[r2SCAN+rVV10] CuIn2Se4 [C2/m]: occupation n_3d per Cu atom = 9.6, occupied Cu 3d band center relative to the Fermi level = -2.57 eV, occupation n_5s per In atom = 1.0, occupied In 5s band center relative to the Fermi level = -6.17 eV, occupation n_5p per In atom = 1.6, occupation n_4p per Se atom = 4.5
[r2SCAN meta-GGA] HfZrTiNi3PdAs4 [Pm]: occupation n_5d per Hf atom = 3.1, occupied Hf 5d band center relative to the Fermi level = -3.23 eV, occupation n_4d per Zr atom = 3.2, occupied Zr 4d band center relative to the Fermi level = -3.07 eV, occupation n_3d per Ti atom = 3.0, occupied Ti 3d band center relative to the Fermi level = -2.37 eV
[r2SCAN meta-GGA] ThAg2 [P6/mmm]: occupation n_6d per Th atom = 3.2, occupied Th 6d band center relative to the Fermi level = -1.98 eV, occupation n_5f per Th atom = 0.4, occupied Th 5f band center relative to the Fermi level = -1.79 eV, occupation n_4d per Ag atom = 9.7, occupied Ag 4d band center relative to the Fermi level = -5.12 eV
[r2SCAN meta-GGA] Hf7AuC5 [Cmcm]: occupation n_5d per Hf atom = 2.9, occupation n_5d per Au atom = 9.4, occupied Au 5d band center relative to the Fermi level = -5.72 eV, occupation n_2p per C atom = 3.4, occupied C 2p band center relative to the Fermi level = -3.10 eV
[r2SCAN meta-GGA] Pd6GaAs [P4/mmm]: occupation n_4d per Pd atom = 9.3, occupied Pd 4d band center relative to the Fermi level = -2.82 eV, occupation n_4s per Ga atom = 1.2, occupied Ga 4s band center relative to the Fermi level = -6.53 eV, occupation n_4p per Ga atom = 1.9, occupied Ga 4p band center relative to the Fermi level = -3.96 eV
[r2SCAN+U] Mn2Ti3V(PO4)6 [P1]: occupation n_3d per Mn atom = 5.1, DOS-weighted average of E − E_VBM over occupied Mn 3d states = -4.01 eV, occupation n_3d per Ti atom = 1.9, DOS-weighted average of E − E_VBM over occupied Ti 3d states = -5.63 eV, occupation n_3d per V atom = 3.0, DOS-weighted average of E − E_VBM over occupied V 3d states = -3.13 eV
[r2SCAN meta-GGA] Nb3AsP6O24 [R3]: occupation n_4d per Nb atom = 2.5, DOS-weighted average of E − E_VBM over occupied Nb 4d states = -5.71 eV, occupation n_4s per As atom = 1.8, DOS-weighted average of E − E_VBM over occupied As 4s states = -7.08 eV, occupation n_4p per As atom = 1.4, DOS-weighted average of E − E_VBM over occupied As 4p states = -6.19 eV
[r2SCAN+rVV10] RbLiTlBi [R3m]: occupation n_4p per Rb atom = 6.0, DOS-weighted average of E − E_VBM over occupied Rb 4p states = -12.62 eV, occupation n_6s per Tl atom = 1.7, DOS-weighted average of E − E_VBM over occupied Tl 6s states = -6.10 eV, occupation n_6p per Tl atom = 1.7, occupation n_6s per Bi atom = 1.7